BaMg3Te4 (Pm-3m) by LDA (VWN) (remark: doubtful: it includes the strain energy of another functional's geometry) -> enthalpy of mixing ΔH_mix from the Fm3̄m end members BaTe and MgTe 223.4 meV per atom
Ba3MgTe4 (Pm-3m) by LDA (remark: doubtful: the cell and its end members may not have kept one structure) -> enthalpy of mixing ΔH_mix from the Fm3̄m end members BaTe and MgTe 143.3 meV per atom